{"formula": "uncovered (110) face of tungsten", "case": "surface W atom (bonded to 10 W, and to Cl of the adsorbate; level with the adsorbate-free surface's top heavy atom; one of 9 alike) beside reacted MoCl5 (split into Cl2Mo (on W) and 3 × Cl (on W)), coverage = 0.88/nm2", "xc": "r²SCAN+rVV10", "remark": "other products may be lower", "shortest bond length W-W [Å]": 2.67, "longest bond length W-W [Å]": 3.17, "bond length W-Cl (to the adsorbate) [Å]": 2.61}